r²SCAN predicts that Ru-99 Mossbauer data on orthorhombic Ru4GaAl3 [Pmmm, orthorhombic] has a ⟨δ⟩ relative to Ru metal of -0.43 mm/s.

r2SCAN+rVV10 predicts that tetragonal CuZn2SbSe4 [I-42m, tetragonal] has a calculated min. direct gap of 1.21 eV and a calculated band gap with SOC of 0.50 eV.